{"compound": "Ge4SSe2Te", "space_group": "Pm", "system": "Pm order with 67% unlike pairs", "method": "r2SCAN meta-GGA", "remark": "doubtful: it includes the strain energy of another functional's geometry", "energy relative to the Pm order with 44% unlike pairs [meV/atom]": -0.612}
{"compound": "ordered Al0.5In0.5N", "space_group": "#10", "system": "P2/m ordered phase, 67% dissimilar pairs", "method": "PBEsol+D3", "remark": "doubtful: it includes the strain energy of another functional's geometry", "energy relative to the Pm order with 44% unlike pairs [meV/atom]": 122.8}